Computed values

DFT-r2SCAN gives the 13 O atoms (those within 4 Å of the defect) at an O vacancy (charge 0; the missing O was bonded to 2 In and 1 Ga; nearest metals Ga at 1.7 Å, In at 2.0 Å, In at 2.5 Å, Zn at 2.9 Å and In at 3.0 Å) in amorphous InGaZnO4 generated with a cooling rate of 270 K/ps (remark: not checked against measurements; a learned potential made the glass) an initial-state ⟨EB(defect) − EB(no defect)⟩ for the O 1s level of the same atoms of 0.05 eV.